We ran r2SCAN on Ti3Fe2Zn3 [P-62m] and found that its enthalpy of formation is -0.14 eV/atom.

We ran r2SCAN on BaBiO3 [Pm-3m] and found that its real part of the relative permittivity at 633 nm is 0.92 and its ε″(633 nm) is 0.22.

When KNF6 [R-3m] is calculated with r2SCAN, the volume per atom is 12.7 Å3/atom.

We ran r2SCAN on Ca3Au3Si [C2/m] and found that its interband contribution to ε<sub>2</sub> at 3 eV is 7.5 and its interband contribution to ε<sub>2</sub> at 5 eV is 5.2.